DFT results

[HSE06 + transition-state theory with r²SCAN prefactors] interstitial H in a-InGaZnO4 at a reduced density of 5.53 g/cm³, 168-atom cell, configuration 5 (remark: a learned potential made the glass; the activation energy is too high, to judge by measurements): Arrhenius Ea of defect diffusivity D, charge +1, 100–400 °C = 1.45 eV, log10 of the Arrhenius prefactor of the diffusivity in cm²/s for charge +1 between 100 and 400 °C = -1.7